Simulation summary

We ran HISS on Hf3TaSb4 (R3) (remark: doubtful) and found that its energy of mixing from HfSb and TaSb in the P213 structure is -16.48 meV/atom.

When Ba substituting for Sr in SrYNi2Ge4 (C2) (1 in 4) is calculated with r2SCAN, the lattice constant a is 4.258 Å, the lattice constant b is 17.05 Å, the lattice constant c is 4.152 Å, the mean distance from the doped site to its 15 nearest neighbours is 3.300 Å and the change in volume per atom is 1.311 %.

We ran r2SCAN on trigonal Cl6MnTlV (P312) and found that its largest spin moment on one atom is 4.515 μB.

When the (110) surface of UNi2In (Fm-3m) (9.0 Å film) is calculated with PBEsol, the surface energy is 1.48 J/m2.

We ran LDA on ZrTiSn2Se8 (P2) and found that its density of states within about 0.4 eV of the Fermi level is 0.268 states/eV per atom.

We ran PBEsol+D3(BJ) on a (10-11)-oriented surface of rhombohedral CaLi4Sb2 (R-3m) (7.9 Å slab) and found that its ionization energy is 2.61 eV.

We ran r2SCAN on tetragonal Co2GaY2 (P4/mbm) (remark: doubtful: it relaxed to a cell whose proportions differ from the given one's by over 8%) and found that its longitudinal speed of sound in a polycrystal is 4.140 km/s, its transverse speed of sound in a polycrystal is 2.114 km/s and its elastic Debye temperature is 263.5 K.

When tetragonal BaCu3In (I4mm) is calculated with r2SCAN, the density of states within about 0.4 eV of the Fermi level is 0.452 states/eV per atom.